Computed values

formula  space group  method  mixing energy relative to Mg3ZnTe4 and Mg3ZnSe4 in the Cmmm structure [meV per atom]
Mg3ZnTe2Se2  Cmmm  PET-OMAD-S (machine-learned potential)  27.55